Calculated properties

| Formula | Space group | System | observed | Method | Result |
|---|---|---|---|---|---|
| cubic Tl3NbSe4 | No. 217 | biaxially strained by -2% in the (110) plane | - | DFT (PBE) | density 6.644 g/cm³; mean distance to the nearest neighbour 2.732 Å; shortest distance from Nb to its first shell of neighbours 2.413 Å; longest distance from Nb to its first shell of neighbours 2.422 Å; strain normal to the (110) plane 2.255 % |
| NaCl-type ScC | - | - | density = 3.59 g/cm³ | DFT (PBEsol) | density 3.793 g/cm³; mean distance to the nearest neighbour 2.319 Å; lattice constant a 4.638 Å; mean distance from the Sc site to its 6 nearest neighbours 2.319 Å |
| Ba3RuMn2O9 | R3m | - | - | DFT (PBEsol) | density 6.587 g/cm³; mean distance to the nearest neighbour 2.099 Å; lattice constant a 5.633 Å; lattice constant c 21.11 Å; mean distance from the Ru site to its 6 nearest neighbours 1.972 Å |
| monoclinic Na3CuH4O4 | No. 8 | - | - | DFT (PBEsol) | density 2.703 g/cm³; mean distance to the nearest neighbour 1.411 Å; lattice constant a 11.62 Å; lattice constant b 6.552 Å; lattice constant c 3.292 Å; β of the conventional cell 100.6 ° |
| cubic TiSi | No. 216 | - | TiSi (FeB type, Pnma): density = 4.34 g/cm³ | DFT-LDA | density 2.772 g/cm³; mean distance to the nearest neighbour 2.454 Å; lattice constant a 5.667 Å; shortest distance from Ti to another atom 2.454 Å |
| monoclinic AlB5As6 | No. 6 | - | - | rev-vdW-DF2 | density 4.783 g/cm³; mean distance to the nearest neighbour 2.108 Å; lattice constant a 6.113 Å; lattice constant b 3.490 Å; lattice constant c 8.635 Å; β of the conventional cell 90.36 ° |
| tetragonal Sr3HfTi2O9 | No. 123 | - | - | DFT (PBE) | density 5.828 g/cm³; mean distance to the nearest neighbour 2.143 Å; lattice constant a 4.025 Å; lattice constant c 11.98 Å; mean distance from the Sr site to its 12 nearest neighbours 2.839 Å |
| Mn2FeO3 | P-3m1 | - | - | DFT (PBEsol) | density 5.951 g/cm³; mean distance to the nearest neighbour 2.138 Å; lattice constant a 3.049 Å; lattice constant c 7.405 Å; mean distance from the Fe site to its 6 nearest neighbours 2.148 Å |